Q: What does r2SCAN give for Cu at the (11-23)[1-100] symmetric tilt grain boundary in hcp Ru (substituting for Ru 1.2 Å from the boundary plane, one solute atom per 0.83 nm²) (remark: this method missed its lab check)?
A: The energy change on moving the solute from a substitutional site in bulk Ru to the segregation site is -0.54 eV.

Q: What does PBEsol give for Co segregant at the N-terminated Ru(0001)/TiN(111) coincidence interface (1 solute per 1.01 nm², 16:13 surface unit cell match, twist angle 13.9°, TiN strain 0.3% and 0.3%) (remark: not checked against measurements; an idealized interface, with no sites tried inside the TiN)?
A: The solute binding energy at the most stable site relative to a substitutional site in bulk Ru, negative if bound is -0.21 eV.

Task: estimate the r2SCAN result for the Ru(0001)/bcc Ta(110) CSL heterointerface containing Al (Ru-site substitution 1.2 Å from the interfacial plane, one impurity atom per 0.76 nm², supercell of 6:5 surface unit cells, 19.5° in-plane rotation, 0.2% and -1.8% strain applied to Ta) (remark: not checked against measurements; an idealized interface, with no sites tried inside the Ta).
Answer: energy change on moving the solute from a substitutional site in bulk Ru to the segregation site -0.19 eV